Calculated properties

Compound; System; Method; Remark; Result
amorphous indium-gallium oxide (1:2 In:Ga); O atom (bonded to 3 Ga at 1.89 to 1.96 Å), melt-quench model no. 8, without defects; r2SCAN with semicore states; "such values missed their lab check; a learned potential made the glass"; quadrupole coupling C_Q of ¹⁷O 4.17 MHz
amorphous gallium-zinc oxide (1:5 Ga:Zn); "Ga atom (with a share of the trapped electrons; neighbours O at 1.87, 1.87 and 1.89 Å; nearest metal Ga at 2.50 Å; 1.58 Å from the defect) at an O vacancy with one H 2.3 Å away (charge -1; as H on metal; the missing O was bonded to 2 Ga and 1 Zn; the metals nearest to the vacant site are Ga at 1.6 Å, Ga at 1.8 Å, Zn at 2.5 Å, Zn at 2.9 Å and Zn at 3.3 Å)"; r2SCAN; "not checked against measurements; a learned potential made the glass; metals trap two of the electrons, and in HSE06 such forms are almost never as stable as charge +1; without the cell's charged background, about 0.2 eV higher per unit of positive charge; with the core hole its sign may differ"; "initial-state Ga 1s binding-energy shift (relative to its element's mean in the defect-free film) -0.12 eV; initial-state Ga 1s binding-energy shift (relative to the same atom without the defect) 0.08 eV"